Simulation summary

Crystal	Symmetry	Theory	Result
Sn₃GeSi₂	Imm2, orthorhombic	PET-OMAD-S (machine-learned potential)	lowest q = 0 optical phonon frequency ν_opt (minus sign if imaginary) 45.42 cm-1
Sn₂ZrHfO₈	P222, orthorhombic	vdW-DF	conduction-band effective mass 0.47 mₑ